S (P-1), 1.5 GPa
functional: HSE12s
calculated VBM–CBM gap: 3.16 eV
expt.: S (native sulfur, Fddd) at ambient pressure: band gap = 2.6 eV (approximate)

BaNb6O16 (Amm2)
functional: r2SCAN+rVV10
ΔHf: -3.00 eV atom⁻¹

CsLiTeBr4Cl2 (C2), 8 GPa
functional: PET-OMAD-S (machine-learned potential)
cell volume per atom: 24.3 Å³ per atom

SnIn2GeP4 (Fmm2)
functional: PET-OMAD-S (machine-learned potential)
G_VRH: 26.07 GPa
polycrystalline Young's modulus (Hill): 66.99 GPa
Poisson's ratio νH in the Hill approximation: 0.285
aggregate compressional wave velocity VP: 4.256 km s⁻¹
transverse elastic wave velocity in the polycrystal: 2.334 km s⁻¹
Debye temperature (elastic): 270.0 K

C9H11NO3 (P1), at 2 GPa
functional: LDA
calculated VBM–CBM gap: 3.01 eV

ZnTe, shear strain of +1.12% between the [110] and [001] directions
functional: r2SCAN
effective mass of electrons: 0.11 m0
expt.: unstrained ZnTe (cubic (Td), F-43m): electron mass = 0.12 m_e (single crystal)

TaMoSi2C4 (P3m1), P3m1-ordered, unlike-pair fraction 40%
functional: PET-MAD-S 1.6 (machine-learned potential)
E_rel (reference: P3m1 ordering, 20% unlike pairs): 96.50 meV per atom

CuS2C2O6Cl6 (P-1)
functional: LDA
density of states within about 0.4 eV of the Fermi energy: 0.261 states/eV per atom

cubic In2Ge2O7, -1.5% isotropic strain within the (111) plane
functional: HSE06
calculated min. direct gap: 3.336 eV
strain-induced change in total energy: 4.968 meV per atom
avg. in-plane stress (+ = tension): -4.933 GPa
expt.: unstrained In2Ge2O7 (C2/m): band gap = 4.43 eV

Au2ZnSiSe2Te2 (C2)
functional: r2SCAN
remark: doubtful
effective mass of electrons: 0.25 m0

Ru2ZnGa (I4/mmm), constrained to the Fe2ZnGa lattice
functional: PBEsol+DMFT
largest long-lived d-shell local moment in the paramagnetic state: 0.281 μB
maximum instantaneous local moment of a d shell: 1.569 μB
quasiparticle mass enhancement 1/Z: 1.246

Sn2Cd2SeTe3 (I4/mmm)
functional: PET-OMAD-S (machine-learned potential)
cell volume per atom: 27.6 Å³ per atom